Simulation summary

TaNiB (space group Pnma); Meep, on r²SCAN; wire-grid extinction ratio at 365 nm 34.9 dB; wire-grid transmittance at 365 nm 64 %
Sc$_3$Pt$_2$AuSiSb$_2$ (space group Imm2, orthorhombic); Meep, on r²SCAN with the gap of HSE06; wire-grid extinction ratio at 365 nm 39.5 dB; wire-grid transmittance at 365 nm 63 %
Ag3Ru4Te8SBr (space group Pmn21); Meep, on r²SCAN+rVV10; wire-grid extinction ratio at 365 nm 42.2 dB; wire-grid transmittance at 365 nm 62 %
BaNi$_4$O$_8$ (space group R-3m, rhombohedral); Meep, on r²SCAN+U with the gap of HSE06; wire-grid extinction ratio at 365 nm 13.9 dB; wire-grid transmittance at 365 nm 76 %
RuGaAl (space group Fdd2, orthorhombic), gap: G0W0, wavelength: 365, period: 100, width: 30, height: 150; Meep, on r²SCAN with the gap of G0W0 from r²SCAN; wire-grid extinction ratio at 365 nm 40.6 dB; wire-grid transmittance at 365 nm 62 %
Zr2Ru3Sb2 (space group R3m); Meep, on r²SCAN with the gap of HSE06; wire-grid extinction ratio at 365 nm 53.9 dB; wire-grid transmittance at 365 nm 58 %
Mn$_4$Al$_5$Si$_3$ (space group P4mm, tetragonal); Meep, on r²SCAN+rVV10; wire-grid extinction ratio at 365 nm 56.9 dB; wire-grid transmittance at 365 nm 57 %
W$_{23}$Si$_{44}$Bi$_8$As$_2$ (space group P4/mmm, tetragonal), gap: HSE06, wavelength: 365, period: 100, width: 30, height: 150; Meep, on r²SCAN; wire-grid extinction ratio at 365 nm 46.0 dB; wire-grid transmittance at 365 nm 61 %
half-Heusler ScPtSb; Meep, on r²SCAN with the gap of HSE06; wire-grid extinction ratio at 365 nm 39.8 dB; wire-grid transmittance at 365 nm 63 %
NiPd$_3$O$_6$ (space group Pbam, orthorhombic); Meep, on r²SCAN+U with the gap of HSE06; wire-grid extinction ratio at 365 nm 33.7 dB; wire-grid transmittance at 365 nm 64 %
ScRu$_3$B (space group Pm-3m, cubic); Meep, on r²SCAN; wire-grid extinction ratio at 365 nm 41.5 dB; wire-grid transmittance at 365 nm 64 %
MoNiB (space group Pnma, orthorhombic); Meep, on r²SCAN; wire-grid extinction ratio at 365 nm 35.9 dB; wire-grid transmittance at 365 nm 65 %
LaRu$_2$RhB$_2$ (space group Cmmm, orthorhombic); Meep, on r²SCAN; wire-grid extinction ratio at 365 nm 36.3 dB; wire-grid transmittance at 365 nm 64 %
Sr$_2$Rh$_3$Al$_{10}$Si$_4$ (space group I4/mmm, tetragonal); Meep, on r²SCAN; wire-grid extinction ratio at 365 nm 31.3 dB; wire-grid transmittance at 365 nm 66 %
WRe$_2$N (space group P3m1, trigonal); Meep, on r²SCAN; wire-grid extinction ratio at 365 nm 52.3 dB; wire-grid transmittance at 365 nm 55 %
LiAgPbTe$_2$ (space group P3m1, trigonal), gap: HSE06, wavelength: 365, period: 100, width: 30, height: 150; Meep, on r²SCAN with the gap of HSE06; wire-grid extinction ratio at 365 nm 44.3 dB; wire-grid transmittance at 365 nm 62 %